DFT results

Q: What does PBEsol+SOC give for AgCdAlTe3 in Cm?
A: The hole mass (harmonic mean over directions) is 0.113 m_e.

Q: What does MVS give for cubic Li3PTe4 in P-43m, #215?
A: The hole mass (harmonic mean over directions) is 1.452 m_e.

Q: What does LDA give for trigonal MgAs2O6 in P-31m, #162?
A: The hole mass (harmonic mean over directions) is 2.836 m_e.

Task: estimate the r2SCAN+D4 result for Mg4Zn2S4TeSe in Cm.
Answer: hole mass (harmonic mean over directions) 0.698 m_e